## magnesium scandium selenide, ultrathin sheet
GGA-PBE results
electron affinity: 4.22 eV

## ordered Hf<sub>0.5</sub>Zr<sub>0.5</sub>PI, ultrathin sheet
DFT-LDA results
electron affinity: 3.95 eV

## Sb2Te3, sheet, -3% biaxial strain in its plane
DFT-LDA results
electron affinity: 3.91 eV

## ordered AlSe<sub>0.75</sub>S<sub>0.25</sub>, ultrathin sheet
GGA-PBE results
electron affinity: 3.89 eV